Calculated properties

GdMnCu₄Pb [Pnma] | PBE+U | lattice parameter a 8.607 Å | unit-cell parameter b 5.043 Å | c-axis length 10.93 Å